| Compound | Symmetry | Method | Result |
|---|---|---|---|
| Ca₃Pa₂MgP₆ | #12 | r²SCAN | hole mass (along b) 2.3 m_e; hole mass (at 9° from a) 2.4 m_e; hole mass (at 9° from the normal to the ab plane) 4.5 m_e |
| Ca3Ag3In | C2/m | r²SCAN | volume 26.5 Å³ per atom |
| Hf₄VBi₂ | #140 | r²SCAN | states at the Fermi level 0.73 per eV per atom |
| ScRhCuSi₂ | #119 | r²SCAN | bulk modulus 151 GPa |
| KLi₂SiF₈ | #2 | r²SCAN | net magnetic moment 0.08 μB per atom |
| In3Ga8 | Immm | r²SCAN | colour CIELAB (L*) 91; colour CIELAB (a*) -1; colour CIELAB (b*) -1; colour CIELAB (C*) 1 |
| Zn2AlCr3S8 | R-3m | HSE | theoretical band gap 2.54 eV |
| ScPd2Sb | Fm-3m | r²SCAN | states at the Fermi level per eV per atom of its element (Sc 3d) 0.60; states at the Fermi level per eV per atom of its element (Pd 4d) 0.15; states at the Fermi level per eV per atom of its element (Sb 5s) 0.033; states at the Fermi level per eV per atom of its element (Sb 5p) 0.16 |